Computed values

Crystal & Symmetry & System & Method & Remark & Result & experimental value \\
\hline
ScAlO3 & P21/m & (010) surface, 8.1 Å film & r2SCAN & - & specific surface energy 1.68 J/m² & - \\
YCuSb$_{2}$ & P4/nmm, no. 129 & - & r2SCAN & - & formation energy -0.71 eV/atom & - \\
PbCdSn$_{2}$SeS$_{3}$ & Cm, no. 8 & - & PET-MAD-S 1.6 (machine-learned potential) & - & average volume per atom 25.0 Å3/atom & - \\
Ag$_{9}$Cu & Pmmm, no. 47 & (110) facet, 9.3 Å slab & HSE12s & - & computed band gap E$_{g}$ 0.00 eV & - \\
Sc2FeIn & P4/mmm & (110) surface, 9.0 Å film & r2SCAN & doubtful & computed band gap E$_{g}$ 0.00 eV & - \\
Ni$_{6}$In$_{2}$C & P4/mmm, no. 123 & - & HSE12 & - & mean density of states in a window of roughly ±0.4 eV centred on E$_{F}$ 0.391 states/eV per atom & - \\
HfZrGa2 & I41md & (110) surface, 6.8 Å film & TM & doubtful: it includes the strain energy of another functional's geometry & specific surface energy 2.03 J/m² & - \\
In4P2AsSb & Cm & Se substituting for As (site 2 of 2), 1 in 4 & PET-OMat-S (machine-learned potential) & - & substitution energy -0.48 eV & - \\
orthorhombic CrB & - & (100) facet, 8.7 Å slab & HSE06 & - & work function Φ 4.32 eV & CrB (Cmcm): work function = 3.03 eV (298 K) \\
YHg$_{3}$ & P6$_{3}$/mmc, no. 194 & $\mathrm{Au_{Hg}}$ center, 1/18 substitution & r2SCAN & - & a-axis lattice constant 6.594 angstrom; unit-cell parameter c 4.894 angstrom; average distance from the dopant site to its 12 nearest neighbors 3.179 angstrom; per-atom volume change ΔV/V$_{0}$ -0.670 % & - \\
Rb$_{2}$PdH$_{4}$ & I4/mmm, no. 139 & (100) facet, 6.0 Å slab & PET-OMAD-S (machine-learned potential) & - & specific surface energy 0.20 J/m² & - \\
InGaZnO$_{4}$ & R3m, no. 160 & $\mathrm{Fe_{Zn}}$ center, 1/4 substitution & mBEEF & doubtful: the moment doesn't fit the electron count, so bands are partly filled on this k-mesh & total spin magnetic moment of the cell 4.33 Bohr magnetons; largest local magnetic moment (spin contribution) 3.797 Bohr magnetons & - \\